Within DFT (r2SCAN), YZrFe₂Ge₂C (Cm) is found to have a formation energy of -0.54 eV/atom.